DFT results

NbMo3Ga2C2 in P3m1 | r2SCAN | occupation n_4d per Nb atom: 4.1 | occupied Nb 4d band center relative to the Fermi level: -3.51 eV | occupation n_4d per Mo atom: 5.1 | occupied Mo 4d band center relative to the Fermi level: -3.53 eV | occupation n_4s per Ga atom: 1.1 | occupied Ga 4s band center relative to the Fermi level: -6.83 eV